Calculated properties

## orthorhombic MgP2 (Pna2_1), (301) face
DFT-r2SCAN results
remark: may be polar
specific surface energy: 0.7 J m-2